r2SCAN+rVV10//rev-vdW-DF2 predicts that the dissociation of adsorbed SiBr3N(CH3)2 into adsorbed SiBr2N(CH3)2 and Br on Si/Ti-terminated C54 TiSi2(131) (a < b < c setting) (remark: the same calculation in rev-vdW-DF2 missed its lab check; no saddle was found on the path) has an energy barrier of the proposed pathway from the adsorbed reactant of 0.06 eV and an apparent activation energy along the proposed path, relative to the reactant in the gas phase of -1.33 eV. RPBE//rev-vdW-DF2 predicts that Al(CH3)3Cl* dissociation to Al(CH3)2Cl* + CH3* on Ni2Al3(10-11)-Al (remark: no saddle, as the path falls straight to the products) has an energy barrier of the proposed pathway from the adsorbed reactant of 0.52 eV. rev-vdW-DF2 gives the reaction Cu(CH3C(O)CHC(CH2)O)* → Cu* + CH3C(O)CHC(CH2)O* on Al/Cu-terminated θ-CuAl2(101) (remark: this method missed its lab check; no saddle, as the path falls straight to the products) an energy barrier of the proposed pathway from the adsorbed reactant of 0.18 eV. optB88-vdW//rev-vdW-DF2 gives the reaction MoO2Cl2* → MoO2Cl* + Cl* on Si-terminated Mo3Si(110) precovered with 8.9 Si per nm² (1.35 nm² cell) (remark: the same calculation in rev-vdW-DF2 missed its lab check on clean surfaces' barriers; an adsorbed state may be short-lived; no saddle, as the path falls straight to the products) an energy barrier of the proposed pathway from the adsorbed reactant of 0.18 eV. r2SCAN+rVV10//rev-vdW-DF2 predicts that the reaction Si3H8* → SiH3SiH2* + SiH3* on Co/Si-terminated CoSi(100) precovered with 8.5 Cl per nm² (1.17 nm² cell) (remark: the same calculation in rev-vdW-DF2 missed its lab check on clean surfaces' barriers; the surface itself rearranges; it may split as it lands; the energy of spin polarization is rev-vdW-DF2's; no saddle, and the path may rise further; the slab's lower magnetic state isn't used) has an energy barrier of the proposed pathway from the adsorbed reactant of 3.02 eV. optB88-vdW//rev-vdW-DF2 predicts that Ir(CH3C(O)CHC(CH2)O)(CO)2(a) → Ir(CO)2(a) + CH3C(O)CHC(CH2)O(a) on iridium (100) (remark: the same calculation in rev-vdW-DF2 missed its lab check; no saddle was found on the path) has an energy barrier of the proposed pathway from the adsorbed reactant of 0.48 eV. r2SCAN+rVV10//rev-vdW-DF2 gives O abstraction from N2O* to give N2* and O* on Mo(110) bearing 1.7 PhEt per nm² (1.75 nm² cell, PhEt: ethylbenzene) (remark: the same calculation in rev-vdW-DF2 missed its lab check on clean surfaces' barriers; it may split as it lands; the layer rearranges into a higher form than its reference, and a lower one may exist; the search may have missed a lower arrangement of the layer; no saddle was found on the path) an energy barrier of the proposed pathway from the adsorbed reactant of 0.10 eV. optB88-vdW//rev-vdW-DF2 predicts that the dissociation step *(CH3)2NNH2 → *N(CH3)2 + *NH2 on the (111) facet of Pt (remark: the same calculation in rev-vdW-DF2 missed its lab check; no saddle was found on the path) has an energy barrier of the proposed pathway from the adsorbed reactant of 0.57 eV and an apparent activation energy along the proposed path, relative to the reactant in the gas phase of -1.20 eV. r2SCAN+rVV10//rev-vdW-DF2 gives the reaction Mo(C6H6)2* → Mo(cyclo[CCHCHCHCHCH])(C6H6)* + H* on Si-terminated tetragonal MoSi2(112) (remark: the same calculation in rev-vdW-DF2 missed its lab check; the barrier may be too low, as DFT didn't follow the whole path; the barrier may be far too high, as the top wasn't joined to the reactant; no saddle, as the path falls straight to the products) an energy barrier of the proposed pathway from the adsorbed reactant of 0.47 eV and an apparent activation energy along the proposed path, relative to the reactant in the gas phase of -0.64 eV. optB88-vdW//rev-vdW-DF2 gives *RhCl(PF3)2 → *Rh(PF3)2 + *Cl on Rh(211) predosed with silicon to 4.5 atoms nm⁻² (in-plane cell area 1.78 nm²) (remark: the same calculation in rev-vdW-DF2 missed its lab check on clean surfaces' barriers; a bond is so stretched that an adsorbate may be little more than its pieces; it may split as it lands; the barrier may be far too high, as the path may not begin at the reactant's lowest pose; the barrier may be far too high, as the top wasn't joined to the reactant; no saddle, as the path falls straight to the products) an energy barrier of the proposed pathway from the adsorbed reactant of 0.28 eV. optB88-vdW//rev-vdW-DF2 predicts that the elementary step MoO2I2* + * → MoO2I* + I* on Mo5Si3(110) with Si termination (remark: the same calculation in rev-vdW-DF2 missed its lab check; close to its periodic image, so may depend on the cell's size; it probably has a faster way to split; no saddle, as the path falls straight to the products) has an energy barrier of the proposed pathway from the adsorbed reactant of 0.22 eV and an apparent activation energy along the proposed path, relative to the reactant in the gas phase of -3.13 eV. r2SCAN+rVV10//rev-vdW-DF2 predicts that the dissociation step Mo(NH3)I3(ad) → MoI3(ad) + NH3(ad) on β-Mo2N(001) with mixed Mo/N termination (remark: the same calculation in rev-vdW-DF2 missed its lab check; may include the slab's own magnetism; close to its periodic image, so may depend on the cell's size; no saddle, as the path falls straight to the products; further bonds break past the saddle) has an energy barrier of the proposed pathway from the adsorbed reactant of 0.03 eV.